{"formula": "Fe3GaSn2", "sg": "P6/mmm", "xc": "r²SCAN", "11 component of the elastic stiffness tensor in Voigt notation [GPa]": 205, "12 component of the elastic stiffness tensor in Voigt notation [GPa]": 81.4, "13 component of the elastic stiffness tensor in Voigt notation [GPa]": 39.7, "33 component of the elastic stiffness tensor in Voigt notation [GPa]": 228, "44 component of the elastic stiffness tensor in Voigt notation [GPa]": 50.4}
{"formula": "B2 MgAu", "sg": "Pm-3m", "xc": "r²SCAN", "calculated band gap [eV]": 0.0}
{"formula": "Cu2NiGe", "sg": "I4/mmm", "xc": "r²SCAN", "interband contribution to ε2 at 3 eV": 8.4, "interband contribution to ε2 at 5 eV": 8.9}
{"formula": "WRh6Sn", "sg": "P4/mmm", "xc": "r²SCAN", "volume-normalised absorption cross-section of a small spherical particle in water over 400–700 nm [μm²/μm³]": 7.5, "volume-normalised absorption cross-section of a small spherical particle in water over 700–1350 nm [μm²/μm³]": 2.4}
{"formula": "CsTlSiTeSe2", "sg": "C2/m", "xc": "r2SCAN+rVV10", "tellurium 5s occupation number per atom": 1.8, "DOS-weighted average of E − E_VBM over occupied Te 5s states [eV]": -10.47, "tellurium 5p occupation number per atom": 4.4, "DOS-weighted average of E − E_VBM over occupied Te 5p states [eV]": -2.02, "selenium 4p occupation number per atom": 4.7, "DOS-weighted average of E − E_VBM over occupied Se 4p states [eV]": -1.76}
{"formula": "Pd7AuGe2", "sg": "I4/mmm", "xc": "r²SCAN", "shear elastic modulus [GPa]": 47.5, "Young's modulus [GPa]": 130, "Poisson ratio": 0.37, "density [g cm⁻³]": 11.3, "bulk modulus [GPa]": 162, "universal anisotropy index A^U": 0.30}
{"formula": "Mg5Pd4Ag", "sg": "P4/mmm", "xc": "r²SCAN", "11 component of the elastic stiffness tensor in Voigt notation [GPa]": 104, "12 component of the elastic stiffness tensor in Voigt notation [GPa]": 93.9, "13 component of the elastic stiffness tensor in Voigt notation [GPa]": 83.7, "33 component of the elastic stiffness tensor in Voigt notation [GPa]": 114, "44 component of the elastic stiffness tensor in Voigt notation [GPa]": 60.7, "66 component of the elastic stiffness tensor in Voigt notation [GPa]": 52.4}
{"formula": "NbCoRhPt", "sg": "Pmmm", "xc": "r²SCAN", "plasma frequency ωp [eV]": 3.45, "vF,rms [×10⁵ m/s]": 4.55, "ρ·λ [×10⁻¹⁶ Ω m²]": 22.9, "ωp,min [eV]": 2.50, "maximum plasma frequency [eV]": 3.85, "product of bulk resistivity and mean free path (ρ0λ) along the optimal axis [×10⁻¹⁶ Ω m²]": 18.2}